First-principles data

## CuTe (P63/mmc)
rev-vdW-DF2 results
ΔH_f: 0.00 eV per atom
experimental value: CuTe (Pmmn): formation enthalpy -6 kcal/mol (298 K)

## TeMoO6, isolated sheet
LDA results
cell parameter along the b axis: 3.734 Å

## Ga2SeS (P-6m2, #187)
r²SCAN+rVV10 results
calculated bandgap: 1.48 eV

## Ag2Sb2S3Te3 (Cm, #8), at the lattice parameters of Ag2P2S3Te3
PBEsol results
mean nearest-neighbour distance: 2.551 Å
average distance from the Sb site to the atoms in its nearest-neighbour shell: 2.402 Å

## Nb2AsP (Imm2), +1% biaxial strain in the (001) plane
PBE results
atomic volume: 17.0 Å^3/atom

## MnOF (Pnma, #62), (100) plane strained biaxially by -1.5%
LDA+U results
magnetization M: 1.33 Bohr magnetons per atom

## GaInAsSb (P3m1, #156), (0001) plane strained biaxially by +1.5%
PBE results
E(ε) − E(0): 4.066 meV/atom
average in-plane stress (σ_xx + σ_yy)/2 (tensile > 0): 1.413 GPa

## intermetallic SrMg3 (P6_3/mmc, #194), ε_biax = +2.25% in the (0001) plane, all other strains zero
r2SCAN results
density of states N(E) averaged over approximately E_F ± 0.2 eV: 0.635 states/eV per atom
average in-plane stress (σ_xx + σ_yy)/2 (tensile > 0): 1.048 GPa

## Cs2ScTa2O8 (cesium scandium tantalum oxide) (P4/mmm, #123)
PBE results
a-axis lattice constant: 3.869 Å
c-axis length: 15.22 Å
density ρ: 5.836 g/cc
mean nearest-neighbour distance: 2.288 Å

## SiGe5P8 (Pm, #6)
MACE-MPA-0 (machine-learned potential) results
remark: without LO-TO splitting
highest-frequency Γ mode without LO–TO splitting: 452 1/cm

## Cu3TeS3Cl (R3m, #160), under +1.5% shear between [1-100] and [11-20]
PBEsol results
mean nearest-neighbour distance: 2.292 Å
minimum first-shell distance around Cl: 2.426 Å
largest Cl–ligand distance in the first coordination shell: 2.429 Å

## RuCoNiSi6 (ruthenium cobalt nickel silicide) (I4mm, #107), 3 GPa
PET-OMat-S (machine-learned potential) results
atomic volume: 13.5 Å^3/atom